At the r²SCAN+D3(BJ) level, PtSeTe [P63mc, hexagonal] shows a volume of 23.2 Å³/atom.